First-principles data

MgCdGe2As4 (space group I-4) | r2SCAN and r2SCAN+rVV10 | low-frequency dielectric constant 13.8
AgZrO(PO4) (space group C2/c, no. 15) | r²SCAN | low-frequency dielectric constant 20.6
vacancy-ordered double perovskite Cs2TeBr6 | r2SCAN and r2SCAN+rVV10 | low-frequency dielectric constant 7.2
Ba5Sc6O14 (space group Cmc2_1, no. 36) | r²SCAN | low-frequency dielectric constant 13.0
KMnBi (space group P4/nmm, no. 129) | r2SCAN+rVV10 and HSE06 | low-frequency dielectric constant 11.1
AgBi4F13 (space group I-4) | r²SCAN | low-frequency dielectric constant 30.9
BaS2 (space group C2/c, no. 15) | r2SCAN and r2SCAN+rVV10 | low-frequency dielectric constant 9.2
SrHfSi2O7 (space group C2, no. 5) | r²SCAN | low-frequency dielectric constant 11.1
RbLiZn2O3 (space group P42/mnm) | r²SCAN | low-frequency dielectric constant 9.5
InSbS3 (space group Pnma, no. 62) | r2SCAN and r2SCAN+rVV10 | low-frequency dielectric constant 26.7
alpha-NaVO3 (space group C2/c, no. 15) | r²SCAN | low-frequency dielectric constant 6.6 [measured: static permittivity = 17 (single crystal, along c)]
Na2ZnSiO4 (space group Pna2_1, no. 33) | r²SCAN | low-frequency dielectric constant 7.5
Pb3ZrTi2O9 (space group Pmm2, no. 25) | r²SCAN | low-frequency dielectric constant 84.0
lanarkite (Pb2O(SO4)) | r²SCAN | low-frequency dielectric constant 24.7
Li3AuO3 (space group P4_2/mnm, no. 136) | r²SCAN | low-frequency dielectric constant 12.3
Na6ZnS4 (space group P6_3mc, no. 186) | r²SCAN | low-frequency dielectric constant 8.0
BaSr2AlO4F (space group I4/mcm, no. 140) | r²SCAN | low-frequency dielectric constant 13.3
LaGaSe2 (space group Pm, no. 6) | r2SCAN and r2SCAN+rVV10 | low-frequency dielectric constant 20.9
ZrTeS2 (space group P2_1/m, no. 11) | r2SCAN and r2SCAN+rVV10 | low-frequency dielectric constant 24.0
AgCuFeF6 (space group C2/c, no. 15) | r2SCAN+U and HSE06 | low-frequency dielectric constant 7.0
half-Heusler YPtSb | r²SCAN | low-frequency dielectric constant 19.3
BaBiO2Cl (space group Cmcm, no. 63) | r²SCAN | low-frequency dielectric constant 12.1
MgCr2Te4 (space group Fd-3m, no. 227) | r2SCAN+rVV10 and HSE06 | low-frequency dielectric constant 11.8
CsBr3 (space group Pnma, no. 62) | r2SCAN and r2SCAN+rVV10 | low-frequency dielectric constant 6.3